First-principles data

- a-Ga-Zn-O (cation ratio Ga:Zn = 1:5), Zn atom (neighbours O at 1.89, 1.92 and 1.97 Å; nearest metal Zn at 2.82 Å; 2.06 Å from the defect) at an O vacancy (charge +2; the missing O was bonded to 4 Zn; nearest metals Zn at 2.1 Å, Zn at 2.4 Å, Zn at 2.6 Å, Zn at 3.0 Å and Ga at 3.2 Å): LAK ΔSCF on r2SCAN geometries (remark: not checked against measurements; a learned potential made the glass; includes a lasting rearrangement of the glass; without the cell's charged background, about 0.2 eV higher per unit of positive charge) Zn 2p chemical shift in binding energy, referenced to the average of all Zn sites in the defect-free film 0.96 eV
- amorphous Ga-Zn oxide (Ga:Zn = 1:1), Zn atom (neighbours O at 1.95, 1.99, 2.11 and 2.26 Å; nearest metal Ga at 3.04 Å; 3.37 Å from the defect) at an O vacancy (charge +2; the missing O was bonded to 2 Ga and 2 Zn; nearest metals Ga at 1.8 Å, Ga at 2.0 Å, Zn at 2.1 Å, Zn at 2.6 Å and Zn at 3.4 Å): LAK ΔSCF on r2SCAN geometries (remark: not checked against measurements; a learned potential made the glass; without the cell's charged background, about 0.2 eV higher per unit of positive charge) Zn 2p chemical shift in binding energy, referenced to the average of all Zn sites in the defect-free film 0.83 eV
- a-Ga-Zn-O (cation ratio Ga:Zn = 1:2), Zn atom (with a share of the trapped electrons; neighbours O at 1.93, 1.95 and 2.47 Å; nearest metal Zn at 2.51 Å; 1.41 Å from the defect) at an O vacancy (charge 0; the missing O was bonded to 1 Ga and 3 Zn; nearest metals Zn at 1.4 Å, Zn at 1.8 Å, Zn at 1.8 Å, Ga at 3.2 Å and Zn at 3.2 Å): LAK ΔSCF on r2SCAN geometries (remark: not checked against measurements; a learned potential made the glass; includes a lasting rearrangement of the glass) Zn 2p chemical shift in binding energy, referenced to the average of all Zn sites in the defect-free film -0.11 eV